* Bi2O4Sr in R-3m, #166, Ge(Bi) defect, 1 in 8: r2SCAN+rVV10 (remark: doubtful: the moment doesn't fit the electron count, so bands are partly filled on this k-mesh) net μ_spin per cell 0.556 Bohr magnetons, largest local magnetic moment (spin contribution) 0.061 Bohr magnetons
* cobalt, (0001)-oriented film, about 10 Å thick, with Ir for the outermost Co: DFT (PBEsol) average nearest-neighbor distance 2.437 angstrom, separation of the outermost nuclei along the surface normal 8.251 angstrom, minimum distance d_min from a substitution site to any atom in the rest of the slab 2.578 angstrom
* CrCu8 in I4/mmm, (001) surface, 3.6 Å film: HSE06 hybrid DFT (remark: doubtful) DOS spin polarization near E_F -39.45 %
* CoRuTa(10-10) surface in P6_3/mmc, #194, 7.3 Å film: DFT (PBEsol) electronic density of states near the Fermi level (within about 0.2 eV) 0.638 states/eV per atom, DOS spin polarization near E_F -24.08 %, largest local magnetic moment (spin contribution) 0.883 Bohr magnetons
* AsBr2Ca3Cl in P4/mmm, #123: DFT-LDA calculated largest eigenvalue gap in the neighborhood of the Fermi level 1.499 eV, calculated highest occupied to lowest unoccupied eigenvalue gap 1.499 eV
* Cr4GaNiS8 in F-43m, #216, S(Cr)⁰ defect, 28-atom cell, from the pure elements: optPBE-vdW (remark: doubtful: it includes the strain energy of another functional's geometry) ΔE_f 3.52 eV
* PdYZn4 in F-43m, #216, Hf(Y) defect, 1 in 4: DFT (PBEsol) (remark: doubtful: the cells may differ in a second way, such as a distortion that only some of them made, so their differences needn't come from the stated change) ΔE_sub 1.00 eV
* N4NbTi3 in Pm-3m, #221, Fe(Ti) defect, 1 in 12: HSE06 hybrid DFT largest local magnetic moment (spin contribution) 3.572 Bohr magnetons
* sodium copper trifluoride(001) surface in Pnma, #62, 8.1 Å film: HSE06 hybrid DFT (remark: doubtful: two programs disagree under PBEsol) magnetization M 0.20 μ_B/atom
* Ba2CdH6 in I4/mmm, #139, Ba(Cd)⁰ defect, 36-atom cell: r2SCAN50 calculated largest eigenvalue gap in the neighborhood of the Fermi level 4.463 eV, calculated highest occupied to lowest unoccupied eigenvalue gap 4.463 eV
* CoMo4Ta5, (110)-oriented film, about 9 Å thick, with Pt for the outermost Co: r2SCAN meta-GGA electronic density of states near the Fermi level (within about 0.2 eV) 0.658 states/eV per atom
* HfS4Se2Zr2 in P-3m1, #164, Br(Se) defect, 1 in 8: r2SCAN+rVV10 (remark: doubtful) net μ_spin per cell 0.162 Bohr magnetons, largest local magnetic moment (spin contribution) 0.024 Bohr magnetons
* Co5Hf in F-43m, #216, V(Hf)⁰ defect, 24-atom cell, Co-rich: DFT (PBEsol) ΔE_f 4.02 eV
* BiCl5Hg4S2 in P2_1, #4, Pb(Hg) defect (site 2 of 4), 1 in 8: DFT (PBEsol) ΔE_sub -0.57 eV
* Nb3B4 in Immm, (100) surface, 6.3 Å film: r2SCAN+SOC electron work function 4.11 eV; vs measured: Nb3B4 (Immm): work function 3.88 eV (extrapolated to 0 K from linear high-temperature dependence)
* NiRh4 in I4/m, #87, Ni(Rh)⁰ defect, 30-atom cell: r2SCAN meta-GGA mean outward relaxation of the nearest neighbours around the defect -0.021 angstrom, max. displacement of host atoms 0.036 angstrom
* AlVO4 in P2/c, Mg substituting for Al, 1 in 4: r2SCAN+D3(BJ)-ATM ΔE_sub 2.87 eV
* Mo2O6TiV in R3, #146, Sc(Ti) defect, 1 in 4: DFT (PBEsol) (remark: doubtful) electronic density of states near the Fermi level (within about 0.4 eV) 0.514 states/eV per atom, DOS spin polarization near E_F -7.00 %, net μ_spin per cell 4.264 Bohr magnetons, largest local magnetic moment (spin contribution) 1.061 Bohr magnetons
* HNbSe2 in R3m, #160: PET-MAD-S 1.6+D3(BJ) (machine-learned potential) V/N 16.6 Å³ per atom
* Hf2Se8SnZr in P3m1, #156, S(Se) defect (site 2 of 8), 1 in 24: r2SCAN+rVV10 ΔE_sub -0.45 eV
* Fe5Ga2Si in I4/mmm, #139: DFT (PBEsol) cell length a 3.933 angstrom, unit-cell edge length c 11.29 angstrom
* KLiTe in P4/nmm, #129: PET-OMat-S (machine-learned potential) G_H 12.44 GPa, Young's modulus (Voigt–Reuss–Hill average) 30.77 GPa, elastic modulus C11 40.60 GPa, elastic modulus C12 7.17 GPa, elastic modulus C13 12.57 GPa, elastic modulus C33 30.04 GPa
* BaMgPb in P4/nmm, #129: r2SCAN meta-GGA cell length a 4.987 angstrom, unit-cell edge length c 8.244 angstrom, crystal density 5.974 g/cm³, average nearest-neighbor distance 3.258 angstrom, mean Pb–neighbor distance (4 nearest neighbors) 3.062 angstrom
* CaAgAl6 in P4/mmm: r2SCAN meta-GGA cell length a 4.277 angstrom, unit-cell edge length c 8.702 angstrom